Task: estimate the r²SCAN result for O at a vacancy of W near W on Si's site in W5Si3 [I4/mcm] (replacing one 8h Si atom) (remark: not checked against measurements; may not be converged with the cell's size).
Answer: formation energy relative to that of off-center O on Si's site, at the 8h Si site -0.50 eV